DFT results

## Cu adatom (single) on Cu(100), top layer Cu_3Pt in composition
transition-state theory on r²SCAN+rVV10 results
remark: not checked against measurements; the added element's arrangement is assumed
rate per path of hopping in the easiest direction (25 °C): 210 s⁻¹
rate per path of hopping in the easiest direction (100 °C): 24000 s⁻¹
rate per path of hopping in the easiest direction (250 °C): 5.2e+06 s⁻¹
rate per path of hopping in the easiest direction (400 °C): 1e+08 s⁻¹